Computed values

[DFT (LDA)] t-phase HfO₂ (space group P42/nmc) with 6.25 cation% Sc and 3.12 cation% W, cell and ions relaxed to zero stress, single Hf₂₉Sc₂WO₆₄ SQS cell (remark: the same calculation in r2SCAN+rVV10 missed its lab check): total energy relative to the ferroelectric orthorhombic phase (Pca21) = 59.5 meV per formula unit
[HSE06 on r2SCAN+rVV10 geometries] Hf₀.₅Zr₀.₅O₂:Sc,P (3.12 and 3.12 cat%, respectively) in the monoclinic P21/c phase, cell and ions relaxed to zero stress, single Hf₁₅Zr₁₅ScPO₆₄ SQS cell (remark: not checked against measurements): total energy relative to the ferroelectric orthorhombic phase (Pca21) = -58.7 meV per formula unit